Simulation summary

Ba4PoTe3 (Pm-3m) | r²SCAN | total (electronic + ionic) dielectric constant 12
Ti2ZrO6 (Cm), pressurized to 2.5 GPa | GGA-PBEsol | total (electronic + ionic) dielectric constant 33
zinc-blende BeSe (F-43m) | SOGGA11 | total (electronic + ionic) dielectric constant 8
Lu2C3N6 (C2/m) | GGA-PBEsol | total (electronic + ionic) dielectric constant 11